Simulation summary

When Immm RbO(011) on P42/mnm SnO2(100) is calculated with r2SCAN+rVV10 with HSE06 band edges, the valence band step from SnO₂ to RbO is 2.75 eV and the conduction band step from SnO₂ to RbO is 3.39 eV.
We ran r2SCAN+rVV10 with HSE06 band edges on the ZrS₂(0001) [P3̄m1]/MgO₂H₂(0001) [P3̄m1] interface and found that its valence band step from MgO₂H₂ to ZrS₂ is -0.272 eV and its conduction band step from MgO₂H₂ to ZrS₂ is -5.14 eV.
We ran r2SCAN+rVV10 with HSE06 band edges on the Li₂CeP₂(0001) [P3̄m1]/RbYS₂(0001) [R3̄m] interface and found that its valence band step from RbYS₂ to Li₂CeP₂ is -0.469 eV and its conduction band step from RbYS₂ to Li₂CeP₂ is -2.25 eV.
We ran r2SCAN+rVV10 with HSE06 band edges on the CaIn₂P₂(0001) [P6₃/mmc]/GaP(111)B [F4̄3m] interface and found that its valence band step from GaP to CaIn₂P₂ is 0.971 eV and its conduction band step from GaP to CaIn₂P₂ is -0.100 eV.
We ran r2SCAN+rVV10 with HSE06 band edges on the GaPO₄(101̄2) [P3₁21]/BeSiN₂(010) [Pna2₁] interface and found that its valence band step from BeSiN₂ to GaPO₄ is -1.59 eV and its conduction band step from BeSiN₂ to GaPO₄ is -1.37 eV.
We ran r2SCAN+rVV10 with HSE06 band edges on the CdP₂(110) [Pna2₁]/WSe₂(0001) [P6₃/mmc] interface and found that its valence band step from WSe₂ to CdP₂ is 0.192 eV and its conduction band step from WSe₂ to CdP₂ is 0.894 eV.
We ran r2SCAN+rVV10 with HSE06 band edges on the Si₂CN₄(100) [Aea2]/CuI(110) [F4̄3m] interface and found that its valence band step from CuI to Si₂CN₄ is -2.24 eV and its conduction band step from CuI to Si₂CN₄ is 0.970 eV.
We ran r2SCAN+rVV10 with HSE06 band edges on the Ag₂BaGeS₄(001) [I4̄2m]/SnO₂(100) [P4₂/mnm] interface and found that its valence band step from SnO₂ to Ag₂BaGeS₄ is 3.04 eV and its conduction band step from SnO₂ to Ag₂BaGeS₄ is 1.81 eV.
When F-43m GaP(110) on P43212 ZnP2(001) is calculated with r2SCAN+rVV10 with HSE06 band edges, the valence band step from ZnP₂ to GaP is -0.0956 eV and the conduction band step from ZnP₂ to GaP is -0.00806 eV.
When P-3m1 CaCd2P2(10-11) on Cmcm La3TaO7(110) is calculated with r2SCAN+rVV10 with HSE06 band edges, the valence band step from La₃TaO₇ to CaCd₂P₂ is 2.30 eV and the conduction band step from La₃TaO₇ to CaCd₂P₂ is -1.01 eV.
We ran r2SCAN+rVV10 with HSE06 band edges on the Cu₂HgSiSe₄(110) [Pmn2₁]/Zr₂N₂S(0001) [P6₃/mmc] interface and found that its valence band step from Zr₂N₂S to Cu₂HgSiSe₄ is 0.495 eV and its conduction band step from Zr₂N₂S to Cu₂HgSiSe₄ is 0.104 eV.
We ran r2SCAN+rVV10 with HSE06 band edges on the TlErS₂(0001) [R3̄m]/KErS₂(0001) [R3̄m] interface (remark: 4f levels left out) and found that its valence band step from KErS₂ to TlErS₂ is 1.17 eV and its conduction band step from KErS₂ to TlErS₂ is -0.219 eV.
We ran r2SCAN+rVV10 with HSE06 band edges on the ZrO₂(111) [Fm3̄m]/GaN(110) [F4̄3m] interface and found that its valence band step from GaN to ZrO₂ is -1.35 eV and its conduction band step from GaN to ZrO₂ is 0.642 eV. In experiments on the interface of GaN with ZrO2, the valence band offset is 1 eV (GaN's edge is the higher, film, ZrO2 by atomic layer deposition, XPS) and the conduction band offset is 1.2 eV (ZrO2's edge is the higher, film, ZrO2 by atomic layer deposition, XPS).
When the CdS(110) [F4̄3m]/LaSF(001) [P4/nmm] interface is calculated with r2SCAN+rVV10 with HSE06 band edges, the valence band step from LaSF to CdS is 0.589 eV and the conduction band step from LaSF to CdS is 0.346 eV.
We ran r2SCAN+rVV10 with HSE06 band edges on the SrZrO₃(100) [Pm3̄m]/MgF₂(100) [P4₂/mnm] interface, coincidence cell 2 and found that its valence band step from MgF₂ to SrZrO₃ is 3.41 eV and its conduction band step from MgF₂ to SrZrO₃ is -1.37 eV.
When the CdTe(100) [F4̄3m]/ZnGeP₂(110) [I4̄2d] interface, coincidence cell 2 is calculated with r2SCAN+rVV10 with HSE06 band edges, the valence band step from ZnGeP₂ to CdTe is -0.283 eV and the conduction band step from ZnGeP₂ to CdTe is -0.859 eV.
We ran r2SCAN+rVV10 with HSE06 band edges on P4/nmm LaSF(001) on P63mc PbI2(0001) [4H polytype] and found that its valence band step from PbI₂ to LaSF is -0.266 eV and its conduction band step from PbI₂ to LaSF is -0.111 eV.
We ran r2SCAN+rVV10 with HSE06 band edges on the Na₂O(111) [Fm3̄m]/MgSe(100) [Fm3̄m] interface and found that its valence band step from MgSe to Na₂O is 1.40 eV and its conduction band step from MgSe to Na₂O is 2.45 eV.
When the GaSb(110) [F4̄3m]/KNdTe₂(101̄1) [R3̄m] interface is calculated with r2SCAN+rVV10 with HSE06 band edges (remark: 4f levels left out), the valence band step from KNdTe₂ to GaSb is 1.27 eV and the conduction band step from KNdTe₂ to GaSb is 0.299 eV.
We ran r2SCAN+rVV10 with HSE06 band edges on the CdF₂(111) [Fm3̄m]/Gd₃BiO₃(001) [C2/m] interface (remark: 4f levels left out) and found that its valence band step from Gd₃BiO₃ to CdF₂ is -5.23 eV and its conduction band step from Gd₃BiO₃ to CdF₂ is -0.629 eV.
When the SeO₂(100) [P4₂/mbc]/WSe₂(0001) [P6₃/mmc] interface is calculated with r2SCAN+rVV10 with HSE06 band edges, the valence band step from WSe₂ to SeO₂ is -4.08 eV and the conduction band step from WSe₂ to SeO₂ is -0.481 eV.
When P63/mmc InGaO3(10-12) on P42/mnm SnO2(110) is calculated with r2SCAN+rVV10 with HSE06 band edges, the valence band step from SnO₂ to InGaO₃ is 0.272 eV and the conduction band step from SnO₂ to InGaO₃ is 0.716 eV.
When I4/mmm Ba2ZrO4(001) on Fd-3m Si(110), fit 2 is calculated with r2SCAN+rVV10 with HSE06 band edges, the valence band step from Si to Ba₂ZrO₄ is -2.79 eV and the conduction band step from Si to Ba₂ZrO₄ is 0.706 eV.
When the BP(100) [F4̄3m]/Ba₂ZnBi₂(010) [Ibam] interface is calculated with r2SCAN+rVV10 with HSE06 band edges, the valence band step from Ba₂ZnBi₂ to BP is -1.06 eV and the conduction band step from Ba₂ZnBi₂ to BP is 0.859 eV.